Calculated properties

rev-vdW-DF2 run on Cu(hfac)2 adsorbed on Cu(111), hfac: hexafluoroacetylacetonate finished: nearest-neighbour distance from adsorbate Cu to surface Cu = 2.41 Å, shortest O–Cu bond length between adsorbate and surface = 2.12 Å, max. Cu-O bond length (adsorbate) = 2.23 Å, max. O-C bond length (adsorbate) = 1.28 Å, maximum C-C bond length within the adsorbate = 1.55 Å, max. C-F bond length (adsorbate) = 1.36 Å
rev-vdW-DF2 run on Cu(acac)2 adsorbed on Al-terminated θ-CuAl2(001) precovered with 5.5 CH3 per nm², 1.83 nm² cell, acac: acetylacetonate (remark: a bond is so stretched that an adsorbate may be little more than its pieces; the layer rearranges into a higher form than its reference, and a lower one may exist) finished: nearest-neighbour distance from adsorbate Cu to surface Cu = 2.39 Å, shortest Cu–Al bond length between adsorbate and surface = 2.46 Å, shortest C–Al bond length between adsorbate and surface = 2.11 Å, shortest O–Al bond length between adsorbate and surface = 1.79 Å, maximum C-C bond length within the adsorbate = 1.54 Å, max. C-O bond length (adsorbate) = 1.50 Å